Calculated properties

crystal, space group, case, functional, remark, result
V_O in Pt(111)/a-HfO2/Pt(111), -, "distance to the outermost electrode plane 2.1 Å, interface 1, neighbours: 2 Hf, 1 Pt, sheet density 9.9×10¹³ cm⁻²", HSE, one site in one model; run without spin, Bader electrons gained by the electrode from the defect 0.93
clean (110) surface of RuAl, -, "surface Ru atom (bonded to 6 Al and 4 Ru, and to C and O of the adsorbate; 0.1 Å above the adsorbate-free surface's top heavy atom) beside reacted HCOOH (split into CHO2 (on Al and Ru) and H (on Ru)), areal coverage of 1.00 per square nanometer", r2SCAN on r2SCAN+rVV10 geometries, other products may be lower, ground-state Bader charge of Ru -1.40 e; Bader charge of Ru with the core hole (hole charge included) -1.29 e
am-SiO2 with a surface OH concentration of 4.1 per nm², -, "N atom (in a molecule with no bond to the surface; bonded to C and N; accepting an H bond from O) of intact adsorbed 1,2,4-triazole, areal coverage of 0.69 per square nanometer", PBEsol ΔSCF on r2SCAN+rVV10 geometries, "its lab check passed, but had no case like this; one small patch, and a learned potential made the glass; the surface is metastable, as it has a lower form", "N 1s core ionization energy (relative to the vacuum level of the surface with no adsorbate, calibrated using one experimental peak) 406.07 eV"
"clean, unfunctionalized surface of amorphous Al2O3", -, "reaction Hf(NMe2)4 → Hf(NMe2)3* + NMe2* (Hf(NMe2)4 = tetrakis(dimethylamido)hafnium) at a full inhibitor layer of (dimethylamino)trimethylsilane (bound by SiMe3(NMe2) → SiC4H12N* + CH3*; 0.9 per nm²), 1.11 nm² supercell, gas pressure 10 Pa", transition-state theory on ωB97M-V//r2SCAN+rVV10, "not checked against measurements; an unconfirmed saddle; one patch of a glass that a learned potential made; the product can fall back, so it assumes a further step that takes 1 s; with estimated vibrations", "log₁₀ of the net reaction rate per surface site (s⁻¹) at 150 °C, side reactions ignored -8.5; log₁₀ of the net reaction rate per surface site (s⁻¹) at 250 °C, side reactions ignored -10.6; log₁₀ of the net reaction rate per surface site (s⁻¹) at 350 °C, side reactions ignored -12.0"
rhombohedral Pd2Y3, #148, geometry optimized at the r²SCAN level, r2SCAN + spin-orbit coupling + Boltzmann transport with a constant mean free path, "the same calculation in r2SCAN missed its lab check; a lower, magnetic state may exist", initial slope dρ_H/dB of the ordinary Hall resistivity for B ∥ a at 295 K (negative if electron-like) -0.562 ×10⁻¹⁰ m³/C; ordinary weak-field Hall coefficient at 295 K with the field along the c axis (negative for electron-like carriers) 0.663 ×10⁻¹⁰ m³/C; directional mean of the ordinary Hall coefficient for ωcτ ≪ 1 at 295 K (RH < 0 for electrons) -0.154 ×10⁻¹⁰ m³/C
formation of H2O and Si(OH)3(GeH3) from H2O2 and SiH(OH)2(GeH3) in aqueous solution, -, "undissociated solutes at 1 mol L⁻¹ in pure water, no explicit solvent molecules", DLPNO-CCSD(T)/CBS//B3LYP-D4 plus ωB97M-V/SMD solvation, checked against only a few measurements, Gibbs free energy of reaction at 25 °C -459.3 kJ mol⁻¹
4-layer stack of H-MoTe2 in AbA BcB AbA BcB stacking, -, "stacking written from the bottom layer up, anion sites capitalized, field D/ε0 applied normal to the layers, positive toward the top, no relaxation in the field", r2SCAN+rVV10, not checked against measurements, theoretical Eg at -2 V/nm 0.726 eV; theoretical Eg at -1 V/nm 0.961 eV; theoretical Eg at -0.4 V/nm 1.017 eV; theoretical Eg at 0 V/nm 1.033 eV; theoretical Eg at 0.4 V/nm 1.024 eV; theoretical Eg at 1 V/nm 0.880 eV
"iridium (111) surface, bare before adsorption, with 15.7 × 10¹⁴ Cl atoms/cm² adsorbed", -, 0.76 nm² surface cell, r2SCAN+rVV10, "a rebuilt layer, which a real surface needn't reach", "mean Bader charge of lifted surface Ir bonded to 6 Cl from the added atoms, before modification -0.07 e; mean net Bader charge after modification, lifted surface Ir atoms bonded to 6 added Cl atoms 1.11 e"
an isolated pair of neutral Mo and Os atoms, -, "lowest electronic state found, the interaction energy over the bare nuclei's repulsion", scalar-relativistic r2SCAN, "not checked against measurements; lacks spin-orbit coupling, which matters here", screening function φ(1.1 Å) 0.00323; screening function φ(1.2 Å) 0.00209; screening function φ(1.3 Å) 0.00130; screening function φ(1.4 Å) 0.000764; screening function φ(1.5 Å) 0.000405; screening function φ(1.6 Å) 0.000170
Al on In's site with added H near the interface of amorphous Al2O3 on bixbyite In2O3(001), -, 3.7 Å into the bixbyite In2O3 from interface 1, HISS, one site in one model; shallow levels aren't counted, energetically favoured charge state throughout the energy gap of In2O3 in the bixbyite structure 1 e
amorphous InGaO_x (In/Ga = 1/5), -, hydroxyl's O at interstitial H (charge -1; with two electrons trapped on metals), LAK on r2SCAN geometries, such values missed their lab check; a learned potential made the glass; some sites include a lasting rearrangement of the glass; most sites are probably less stable than at charge +1, "absolute value of C_Q(¹⁷O), averaged over 8 sites 5.91 MHz; minimum absolute nuclear quadrupole coupling constant C_Q of oxygen-17 among 8 sites 4.32 MHz; maximum magnitude of the ¹⁷O quadrupolar coupling constant C_Q over 8 sites 7.10 MHz; 1σ spread in the magnitude of C_Q(¹⁷O) across 8 sites 0.94 MHz"
the gas-phase reaction Hf(NMe2)4(py) → Hf(NMe2)4 + pyridine, -, py: pyridine, a collision-limit estimate on r2SCAN-D4//PBE0-D3(BJ), not checked against measurements; at the collision or kT/h limit, log10 of an upper bound on the high-pressure rate constant in s⁻¹ at 200 °C 13.0